Calculated properties

According to PBE0-D3(BJ)//ωB97X-D3(BJ), the gas-phase dissociation LaPhCl2 → LaCl2 + Ph (remark: not checked against measurements) has a bond dissociation energy at 0 K of 3.26 eV. At the r2SCAN level, a free-standing (110) nanofilm (thickness 2.27 nm) of tetragonal Mo1 Si2 in I4/mmm, #139 (conduction along [1-10] at 300 K, 10 atomic planes thick) (remark: not checked against measurements) shows a ballistic conductance per width of 7.42 G₀/nm, a ballistic conductance per cross-sectional area of 0.254 ×10¹⁵ S/m², a ratio to the bulk's ballistic conductance per area of 2.25 and a ratio to the bulk's conductivity (at the same constant relaxation time) of 1.28. At the r2SCAN level, a Zn atom (with a share of the trapped electrons; neighbours O at 1.89, 2.03 and 2.28 Å; nearest metal Zn at 2.47 Å; 3.88 Å from the defect) at interstitial H (charge -1; as a hydroxyl; nearest metals Zn at 2.4 Å, Zn at 2.4 Å, Zn at 2.7 Å, Zn at 2.9 Å and Ga at 3.3 Å) in amorphous GaZnO_x (Ga/Zn = 1/2) (remark: a learned potential made the glass; metals trap two of the electrons, and in HSE06 such forms are almost never as stable as charge +1; includes a lasting rearrangement of the glass) shows a gain of s electrons in the atom's sphere (relative to the same atom without the defect) of 0.09. At the binary-encounter-Bethe (BEB) theory on G0W0 levels//ωB97X-D3(BJ) level, gaseous Al(vinyl)3 (name: trivinylaluminium) (remark: not checked against measurements) shows a total electron-impact ionization cross section at 100 eV of 18.2 Å², a total electron-impact ionization cross section at 200 eV of 14.1 Å², a total electron-impact ionization cross section at 500 eV of 8.07 Å² and a total electron-impact ionization cross section at 1000 eV of 4.84 Å². According to r2SCAN, a defect pair of a missing gallium atom and oxygen replacing nitrogen in wurtzite GaN in P63mc, #186 (net magnetization 1 μB (q = +1), 2 μB (q = 0)) (remark: the spin is unsure; may be a broken-symmetry spin state; this method missed its lab check) has a transition level above valence band (+1/0) of 0.24 eV and a transition level below conduction band (+1/0) of 2.13 eV. According to r2SCAN, an O atom (bonded to 3 Ga at 1.87 to 2.15 Å) in amorphous GaZnO_x (Ga/Zn = 2/1) (non-defective cell, melt-quench realization 5) (remark: such values missed their lab check; a learned potential made the glass) has a quadrupole coupling C_Q of ¹⁷O of 4.32 MHz and a field-gradient asymmetry η of 0.61. According to PBEsol, the band of the Si-O stretch of OH bonded to Hf and Si (one mode per cell) at the reacting site after the step Hf-O-H* + HfCl4 → Hf-O-HfCl3* + HCl (earlier: HfCl4 binds at O-H and loses Cl as HCl, then H2O replaces the grafted group's Cl with OH, releasing HCl (three times)) on low-cristobalite SiO2(101) (single-silanol coverage: 4.9 nm⁻²) (slab model with a cell area of 1.6 nm²) (remark: not checked against measurements; the product may have lower forms; less sure, as it couples to atoms that were held; rough, from few k-points) has an infrared intensity (per cell, summed over both in-plane directions) of 240 km/mol. At the ωB97M-V//ωB97X-D3(BJ) level, the post-reaction complex of the gas-phase protolysis RhCl3 + HBr → RhBrCl2 + HCl (calculated as a singlet) (remark: not checked against measurements; a ground state's spin is unsure) shows an enthalpy at 298 K relative to the separated reactants of -74.3 kJ/mol. According to PBEsol, the band of the bend of NH bonded to C and two Cu (the highest in wavenumber of 4 such; one mode per cell) at the reacting site after the step aniline → NHPh* + H* (aniline dissociates at a bond to H) on clean Cu(111) surface (slab model with a cell area of 0.9 nm²) (remark: not checked against measurements; the product may have lower forms) has an infrared intensity (per cell, field normal to the surface) of 6.3 km/mol. According to r²SCAN+rVV10, the reaction B(C2H5)3(g) → B(C2H5)2* + C2H5* (dissociative adsorption; B(C2H5)2 goes to the N atom and C2H5 to the Al atom) at two top atoms that face each other across a trough (bare Al and bare N) on clean AlN(10-10) (1.23 nm² cell) has a B-N distance at the transition state (a bond that the reaction forms) of 1.55 Å, a C-Al distance at the transition state (a bond that the reaction forms) of 2.14 Å, a B-C distance at the transition state (a bond that the reaction breaks) of 2.21 Å and a lower bound on the transition state's imaginary frequency of 234 cm-1. According to r2SCAN, an O atom (bonded to 1 In and 2 Ga; 2.60 Å from the defect) at an O vacancy with one H 2.8 Å away (charge -1; as H on metal; the missing O was bonded to 3 In and 1 Ga; the metals nearest to the vacant site are Ga at 1.4 Å, In at 2.0 Å, In at 2.5 Å, In at 3.6 Å and Ga at 3.9 Å) in a-InGaZnO (In:Ga:Zn = 3:1:1) (remark: not checked against measurements; a learned potential made the glass; metals trap two of the electrons, and in HSE06 such forms are almost never as stable as charge +1; without the cell's charged background, about 0.2 eV higher per unit of positive charge; with the core hole its sign may differ) has an initial-state O 1s binding-energy shift (relative to its element's mean in the defect-free film) of 0.48 eV and an initial-state O 1s binding-energy shift (relative to the same atom without the defect) of -0.04 eV. At the DD-r²SCAN level, a defect pair of magnesium replacing zirconium and germanium replacing zirconium in monoclinic ZrO2 in P21/c, #14 (lowest-energy configuration for each charge state) (remark: the pair may not be bound; its two charges lie on unlike sites or axes; not checked against measurements) shows a transition level above valence band (-2/-4) of 4.60 eV, a pressure coefficient of the transition level's height above the valence band (-2/-4) of 51 meV/GPa and a pressure coefficient of the transition level's depth below the conduction band (-2/-4) of -49 meV/GPa.